DFT results

rhombohedral Cl1 Mg2 P1 (space group R3m), (0001)-plane biaxial strain: -2.4%; DFT-PBE; strain normal to the (0001) plane: 2.676 %
rhombohedral As1 Ga1 In1 P1 (space group R3m), (0001)-plane biaxial strain: +0.5%; DFT-PBE; strain normal to the (0001) plane: -0.242 %
rhombohedral Cd1 Pb1 S1 Se1 (space group R3m), (0001)-plane biaxial strain: +3%; r2SCAN+rVV10; strain normal to the (0001) plane: -1.924 %
hexagonal CsMgCl3 (space group P63/mmc), -1.2% biaxial strain in the (0001) plane; DFT-PBE; strain normal to the (0001) plane: 0.194 %
trigonal ordered Sn0.875Si0.125 (space group P3m1), (0001)-plane biaxial strain: +1.5%; DFT-r2SCAN; strain normal to the (0001) plane: -0.627 %
trigonal Mo4 S1 Se3 Te4 (space group P3m1), (0001)-plane biaxial strain: -1.6%; PBE+D3(BJ); strain normal to the (0001) plane: 0.689 %
trigonal Bi1 Ge1 Sb3 Te7 (space group P3m1), (0001)-plane biaxial strain: -1.2%; rev-vdW-DF2; strain normal to the (0001) plane: 1.307 %
rhombohedral ordered Mg0.5Zn0.5O (space group R-3m), (0001)-plane biaxial strain: +2%; DFT-PBEsol; strain normal to the (0001) plane: -1.240 %
GeSi5 (space group P3m1), -2% biaxial strain in the (0001) plane; DFT-PBE; strain normal to the (0001) plane: 0.659 %
HfZrCSe (space group R3m), -2.4% biaxial strain in the (0001) plane; DFT-PBEsol; strain normal to the (0001) plane: 1.758 %
Mn3Fe3Sn2 (space group P-6m2), -0.5% biaxial strain in the (0001) plane; DFT-PBEsol; strain normal to the (0001) plane: 0.319 %
trigonal ordered Cd0.5Zn0.5Te (space group P3m1), (0001)-plane biaxial strain: +0.8%; DFT-PBEsol; strain normal to the (0001) plane: -0.499 %
hexagonal C2 N3 Nb2 W3 (space group P-6m2), (0001)-plane biaxial strain: -1%; DFT-r2SCAN; strain normal to the (0001) plane: 0.455 %
trigonal S3 Se1 V1 W1 (space group P3m1), (0001)-plane biaxial strain: -0.8%; PBE+D3(BJ); strain normal to the (0001) plane: 0.292 %
corundum-type indium(III) oxide, (0001)-plane biaxial strain: +1.2%; DFT-PBE; strain normal to the (0001) plane: -1.175 %
TiAl (space group P-6m2), +2% biaxial strain in the (0001) plane; DFT-PBE; strain normal to the (0001) plane: -1.274 %